Co4N in Pm-3m, (310) surface / r²SCAN / E_vac − EF 4.46 eV
hexagonal V3AlC2(10-10) in P63/mmc / r²SCAN / E_vac − EF 4.26 eV
hexagonal Sc2Os3Al(10-11) in P63/mmc / r²SCAN / E_vac − EF 3.55 eV
trigonal Y4Tc6RuRh(0001) in P-3m1 / r²SCAN / E_vac − EF 2.66 eV